Computed values

[MS-PBEl] MoSiO2 (space group P3m1): DOS near E_F (about ±0.2 eV) = 0.304 states/eV per atom, mean magnitude of the group velocity on the Fermi surface = 5.769 10⁵ m/s
[DFT-HSE06] hexagonal Zr6AuBi2 (space group P-62m): DOS near E_F (about ±0.2 eV) = 0.481 states/eV per atom
[r²SCAN-L] tetragonal PtB (space group I41/amd): DOS near E_F (about ±0.2 eV) = 0.452 states/eV per atom
[DFT-PBEsol] Hf5Au3 (space group P4/mmm): DOS near E_F (about ±0.2 eV) = 0.719 states/eV per atom
[PBEsol+SOC] orthorhombic CoZn (space group Pmmn): DOS near E_F (about ±0.2 eV) = 0.686 states/eV per atom, largest on-site spin moment = 1.277 μB, largest orbital moment magnitude on any atom = 0.072 μB
[DFT-r2SCAN] BaPd2Si (space group P63/mmc), on the lattice of BaCu2Si: DOS near E_F (about ±0.2 eV) = 0.560 states/eV per atom
[rev-vdW-DF2] trigonal SnSiTe3 (space group P-31m), +1.5% biaxial strain in the (0001) plane: DOS near E_F (about ±0.2 eV) = 0.448 states/eV per atom, strain energy = 2.645 meV per atom, half-trace of the in-plane stress tensor (compression negative) = 0.946 GPa
[AM05+U] cubic La3HgO (space group Pm-3m): DOS near E_F (about ±0.2 eV) = 0.733 states/eV per atom
[rVV10] tetragonal Fe6Co2PdNi (space group P4mm): DOS near E_F (about ±0.2 eV) = 0.906 states/eV per atom, degree of spin polarisation around E_F = -45.03 %, largest on-site spin moment = 2.835 μB
[DFT-r2SCAN] cubic ordered CdTe0.75S0.25 (space group Pm-3m): DOS near E_F (about ±0.2 eV) = 0.379 states/eV per atom
[DFT-r2SCAN] monoclinic Ni3Te4 (space group C2/m), at 4.5 GPa: DOS near E_F (about ±0.2 eV) = 0.534 states/eV per atom
[HISS] tetragonal Fe2RhCo2NiGa2 (space group P-4m2): DOS near E_F (about ±0.2 eV) = 0.122 states/eV per atom, degree of spin polarisation around E_F = 99.63 %, largest on-site spin moment = 3.521 μB
[DFT-HSE06] trigonal TiCuB (space group P-3m1), +3% biaxial strain in the (0001) plane (remark: doubtful: the average over energy may be far from the value at the Fermi level itself, and can even change the other way): DOS near E_F (about ±0.2 eV) = 0.278 states/eV per atom
[DFT (LDA)] PbHgS2 (space group Amm2), at 4 GPa: DOS near E_F (about ±0.2 eV) = 0.213 states/eV per atom, mean magnitude of the group velocity on the Fermi surface = 5.385 10⁵ m/s
[DFT (LDA)] tetragonal Zr5WZn2 (space group I4/mmm), -3% biaxial strain in the (110) plane: DOS near E_F (about ±0.2 eV) = 1.123 states/eV per atom
[DFT-r2SCAN] trigonal CoAu4Cu5 (space group P3m1): DOS near E_F (about ±0.2 eV) = 0.406 states/eV per atom, degree of spin polarisation around E_F = -29.80 %, largest on-site spin moment = 2.040 μB
[DFT-r2SCAN] L12 VCo3, +2.4% biaxial strain in the (001) plane: DOS near E_F (about ±0.2 eV) = 0.726 states/eV per atom, mean magnitude of the group velocity on the Fermi surface = 2.880 10⁵ m/s, strain energy = 15.79 meV per atom, half-trace of the in-plane stress tensor (compression negative) = 9.582 GPa
[MS2] rhombohedral Sr2RhAl (space group R3m): DOS near E_F (about ±0.2 eV) = 0.685 states/eV per atom, mean magnitude of the group velocity on the Fermi surface = 4.009 10⁵ m/s
[DFT-r2SCAN] Fe2Co4Si3Ge (space group Pmm2), -1% uniaxial strain along [001]: DOS near E_F (about ±0.2 eV) = 0.591 states/eV per atom, degree of spin polarisation around E_F = -25.04 %, largest on-site spin moment = 2.559 μB
[DFT-PBEsol] tetragonal NbW6Al (space group P4/mmm), +2.4% biaxial strain in the (001) plane, other dimensions held: DOS near E_F (about ±0.2 eV) = 0.786 states/eV per atom, strain energy = 31.40 meV per atom, half-trace of the in-plane stress tensor (compression negative) = 12.86 GPa
[DFT-r2SCAN] Pt2Au3 (space group R-3m), at 4 GPa: DOS near E_F (about ±0.2 eV) = 0.423 states/eV per atom
[DFT (LDA)] monoclinic Fe2Pt (space group C2/m), at 9 GPa: DOS near E_F (about ±0.2 eV) = 0.940 states/eV per atom, degree of spin polarisation around E_F = -20.60 %, largest on-site spin moment = 2.719 μB
[LDA (VWN)] cubic BaVO3 (space group Pm-3m): DOS near E_F (about ±0.2 eV) = 0.355 states/eV per atom, degree of spin polarisation around E_F = 8.31 %, largest on-site spin moment = 0.187 μB
[MS1] rhombohedral Zr5Al2C3 (space group R-3m): DOS near E_F (about ±0.2 eV) = 0.275 states/eV per atom
[MN15-L] cubic Ta2MoFe (space group Fm-3m): DOS near E_F (about ±0.2 eV) = 0.348 states/eV per atom, mean magnitude of the group velocity on the Fermi surface = 4.060 10⁵ m/s
[DFT-HSE06] cubic IrRhZnGa (space group F-43m): DOS near E_F (about ±0.2 eV) = 0.194 states/eV per atom, mean magnitude of the group velocity on the Fermi surface = 11.47 10⁵ m/s
[HISS] monoclinic Sr2Ni2As2N (space group C2/m), +2% uniaxial strain along [001], other dimensions held: DOS near E_F (about ±0.2 eV) = 0.406 states/eV per atom
[rev-vdW-DF2] trigonal Pt3TeS3Se2 (space group P3m1), -2% biaxial strain in the (0001) plane: DOS near E_F (about ±0.2 eV) = 0.217 states/eV per atom, strain energy = 8.233 meV per atom, half-trace of the in-plane stress tensor (compression negative) = -3.304 GPa
[DFT-PBEsol] MgCd4O5 (space group I4/m), -1% uniaxial strain along [100]: DOS near E_F (about ±0.2 eV) = 0.131 states/eV per atom, strain energy = 0.601 meV per atom, σ (uniaxial, tension positive) = -1.461 GPa
[DFT (LDA)] tetragonal Ba5In (space group P4/mmm), +2% uniaxial strain along [100]: DOS near E_F (about ±0.2 eV) = 1.283 states/eV per atom
[HSEsol] trigonal In3Cu2Co2Sb3 (space group P3m1): DOS near E_F (about ±0.2 eV) = 0.318 states/eV per atom
[DFT-r2SCAN] monoclinic Cu7Sn3 (space group C2/m), +1.5% uniaxial strain along [001]: DOS near E_F (about ±0.2 eV) = 0.289 states/eV per atom